DFT results

Within ωB97M-V//ωB97X-D3(BJ), the gas-phase dissociative electron attachment e⁻ + BCl2(StBu) → BCl2 + StBu⁻ (remark: not checked against measurements) is found to have a thermochemical reaction threshold ΔE(0 K) of 2.42 eV.
the gas-phase dissociative ionization e⁻ + RuCp(CO) → Ru(CO) + Cp⁺ + 2 e⁻ was studied in CCSD(T)//ωB97X-D3(BJ) (remark: not checked against measurements; some of this molecule's thresholds have a large triples correction), where its thermochemical reaction threshold ΔE(0 K) equals 12.22 eV.
Within B2GP-PLYP-D3(BJ)//ωB97X-D3(BJ), the reaction CFBr3(g) + e⁻ → CBr3(g) + F⁻(g) (remark: not checked against measurements) is found to have a thermochemical reaction threshold ΔE(0 K) of 0.97 eV.
the reaction GeH2(NH3)(g) + e⁻ → GeH(NH3)⁻(g, weakly bound fragment complex) + H(g) was studied in r2SCAN-D4//ωB97X-D3(BJ) (remark: not checked against measurements), where its thermochemical reaction threshold ΔE(0 K) equals 2.30 eV.
the gas-phase dissociative electron attachment e⁻ + AlF3(NCMe) → AlF3⁻ + MeCN (NCMe: acetonitrile) was studied in r2SCAN-D4//ωB97X-D3(BJ) (remark: not checked against measurements), where its thermochemical reaction threshold ΔE(0 K) equals 0.33 eV.
the gas-phase dissociative electron attachment e⁻ + SiF(OMe) → SiF + OCH3⁻ was studied in PBE0-D3(BJ)//ωB97X-D3(BJ) (remark: not checked against measurements), where its thermochemical reaction threshold ΔE(0 K) equals 3.36 eV.
the gas-phase ion-pair formation e⁻ + GeH3(NMe2) → GeH3⁻ + NMe2⁺ + e⁻ was studied in PBE0-D3(BJ)//ωB97X-D3(BJ) (remark: not checked against measurements; a ground state's spin is unsure; the ion is taken intact, though it has a lower isomer), where its thermochemical reaction threshold ΔE(0 K) equals 9.98 eV.
the gas-phase dissociative electron attachment e⁻ + Nb(NtBu)H3 → Nb(NtBu)H2⁻ + H was studied in B2GP-PLYP-D3(BJ)//ωB97X-D3(BJ) (remark: not checked against measurements), where its thermochemical reaction threshold ΔE(0 K) equals 2.12 eV.
Within PBE0-D3(BJ)//ωB97X-D3(BJ), the gas-phase dissociative ionization e⁻ + SiH2Me → SiH2⁺ + CH3 + 2 e⁻ (remark: not checked against measurements) is found to have a thermochemical reaction threshold ΔE(0 K) of 11.86 eV.
the gas-phase dissociative ionization e⁻ + Ta(NtBu)Br2 → TaBr2⁺ + NtBu + 2 e⁻ was studied in r2SCAN-D4//ωB97X-D3(BJ) (remark: not checked against measurements), where its thermochemical reaction threshold ΔE(0 K) equals 13.64 eV.
the reaction ZnClI(g) + e⁻ → ZnCl⁺(g) + I(g) + 2e⁻ was studied in B2GP-PLYP-D3(BJ)//ωB97X-D3(BJ) (remark: not checked against measurements), where its thermochemical reaction threshold ΔE(0 K) equals 12.14 eV.
Within r2SCAN-D4//ωB97X-D3(BJ), the ionizing electron–Al(NCO) collision yielding NCO⁺ + Al + 2e in the gas phase (remark: not checked against measurements) is found to have a thermochemical reaction threshold ΔE(0 K) of 16.88 eV.
the gas-phase dissociative electron attachment e⁻ + GaH2(PH3) → GaH(PH3)⁻ + H was studied in PBE0-D3(BJ)//ωB97X-D3(BJ) (remark: not checked against measurements), where its thermochemical reaction threshold ΔE(0 K) equals 1.65 eV.
Within PBE0-D3(BJ)//ωB97X-D3(BJ), the gas-phase dissociative electron attachment e⁻ + Mo(iPrCp)H2 → Mo(iPrCp)H + H⁻ (remark: not checked against measurements; a ground state's spin is unsure) is found to have a thermochemical reaction threshold ΔE(0 K) of 2.15 eV.
the reaction LaBr2(g) + e⁻ → LaBr(g) + Br⁻(g) was studied in B2GP-PLYP-D3(BJ)//ωB97X-D3(BJ) (remark: not checked against measurements; a ground state's spin is unsure), where its thermochemical reaction threshold ΔE(0 K) equals 1.43 eV.
the gas-phase dissociative ionization e⁻ + MgH(NMe2) → MgH + NMe2⁺ + 2 e⁻ was studied in B2GP-PLYP-D3(BJ)//ωB97X-D3(BJ) (remark: not checked against measurements; a ground state's spin is unsure; the ion is taken intact, though it has a lower isomer), where its thermochemical reaction threshold ΔE(0 K) equals 11.74 eV.
Within PBE0-D3(BJ)//ωB97X-D3(BJ), the gas-phase ion-pair formation e⁻ + AlH(OtBu) → AlH⁻ + OtBu⁺ (rearranged) + e⁻ (remark: not checked against measurements) is found to have a thermochemical reaction threshold ΔE(0 K) of 9.07 eV.
the gas-phase dissociative electron attachment e⁻ + Ru(O2CH)2 → Ru(O2CH)⁻ + O2CH was studied in PBE0-D3(BJ)//ωB97X-D3(BJ) (remark: not checked against measurements), where its thermochemical reaction threshold ΔE(0 K) equals 3.30 eV.
Within B2GP-PLYP-D3(BJ)//ωB97X-D3(BJ), the gas-phase ion-pair formation e⁻ + RuCpMe → RuMe⁺ + Cp⁻ + e⁻ (remark: not checked against measurements; a ground state's spin is unsure) is found to have a thermochemical reaction threshold ΔE(0 K) of 9.78 eV.
the gas-phase dissociative ionization e⁻ + GaH3(thf) → GaH3 + THF⁺ + 2 e⁻ (thf: tetrahydrofuran) was studied in CCSD(T)//ωB97X-D3(BJ) (remark: not checked against measurements), where its thermochemical reaction threshold ΔE(0 K) equals 10.17 eV.
Within PBE0-D3(BJ)//ωB97X-D3(BJ), the gas-phase dissociative electron attachment e⁻ + AlMe(CF3) → Al(CF3)⁻ + CH3 (remark: not checked against measurements) is found to have a thermochemical reaction threshold ΔE(0 K) of 1.18 eV.
the gas-phase EI fragmentation pathway AsOF3 + e⁻ → AsF3 + O⁺ + 2e⁻ was studied in r2SCAN-D4//ωB97X-D3(BJ) (remark: not checked against measurements), where its thermochemical reaction threshold ΔE(0 K) equals 16.55 eV.
the gas-phase dissociative electron attachment e⁻ + Rh(C5Me5)(CO)2 → Rh(C5Me5)(CO)⁻ + CO was studied in B2GP-PLYP-D3(BJ)//ωB97X-D3(BJ) (remark: not checked against measurements), where its thermochemical reaction threshold ΔE(0 K) equals 1.17 eV.
the gas-phase EI fragmentation pathway SiOBr2 + e⁻ → SiOBr + Br⁺ + 2e⁻ was studied in r2SCAN-D4//ωB97X-D3(BJ) (remark: not checked against measurements), where its thermochemical reaction threshold ΔE(0 K) equals 15.32 eV.
Within ωB97M-V//ωB97X-D3(BJ), the gas-phase dissociative ionization e⁻ + TaF5(NCMe) → TaF4(NCMe) + F⁺ + 2 e⁻ (NCMe: acetonitrile) (remark: not checked against measurements) is found to have a thermochemical reaction threshold ΔE(0 K) of 23.63 eV.
Within PBE0-D3(BJ)//ωB97X-D3(BJ), the gas-phase dissociative electron attachment e⁻ + SbPhCl2 → SbCl2 + Ph⁻ (remark: not checked against measurements) is found to have a thermochemical reaction threshold ΔE(0 K) of 1.93 eV.
the gas-phase dissociative electron attachment e⁻ + SnMe2(NH2) → SnMe2⁻ + NH2 was studied in CCSD(T)//ωB97X-D3(BJ) (remark: not checked against measurements), where its thermochemical reaction threshold ΔE(0 K) equals 1.32 eV.
the gas-phase ion-pair formation e⁻ + Hdmamp → CH3C(CH2)(CH3)OH⁺ (rearranged) + NMe2⁻ + e⁻ (parent molecule: 1-dimethylamino-2-methyl-2-propanol) was studied in r2SCAN-D4//ωB97X-D3(BJ) (remark: not checked against measurements), where its thermochemical reaction threshold ΔE(0 K) equals 8.44 eV.
Within r2SCAN-D4//ωB97X-D3(BJ), the gas-phase dissociative ionization e⁻ + CH3CO → CH2=C=O + H⁺ + 2 e⁻ (parent molecule: acetyl radical) (remark: not checked against measurements) is found to have a thermochemical reaction threshold ΔE(0 K) of 15.39 eV.
the gas-phase dissociative electron attachment e⁻ + YCl3(NHMe2) → YCl3⁻ + HNMe2 was studied in ωB97M-V//ωB97X-D3(BJ) (remark: not checked against measurements), where its thermochemical reaction threshold ΔE(0 K) equals 0.23 eV.
the electron-impact fragmentation of GaFI2 gas into the cation GaI2⁺ and the atomic anion F⁻ was studied in CCSD(T)//ωB97X-D3(BJ) (remark: not checked against measurements), where its thermochemical reaction threshold ΔE(0 K) equals 9.13 eV.
the gas-phase ion-pair formation e⁻ + Cu(acac)(PH3) → Cu(acac)⁻ + PH3⁺ + e⁻ (acac: acetylacetonato) was studied in B2GP-PLYP-D3(BJ)//ωB97X-D3(BJ) (remark: not checked against measurements), where its thermochemical reaction threshold ΔE(0 K) equals 10.92 eV.